Calculated properties

## gas-phase dissociative ionization e⁻ + PH(OMe) → P(OMe) + H⁺ + 2 e⁻
B2GP-PLYP-D3(BJ)//ωB97X-D3(BJ) results
remark: not checked against measurements
thermochemical threshold at 0 K: 16.61 eV